DFT results

[GGA-PBEsol] (101)-oriented alpha-cristobalite SiO2 with 4.9 Q3 Si-OH surface sites per nm², band of the bend of CH bonded to two C and Hf (mixed with the C-C stretch of CH bonded to two C and Hf; the highest in wavenumber of 5 such; 4 modes per cell) at the reacting site after the step O-Hf(C5H5)2Cl* + H2O → O-Hf(C5H5)2(OH)* + HCl (earlier: HfCp2Cl2 binds at O-H and loses Cl as HCl), 1.6 nm² surface cell (remark: not checked against measurements; another conformer than in r2SCAN+rVV10; the product may have lower forms): infrared intensity (per cell, field normal to the surface) = 2.7 km/mol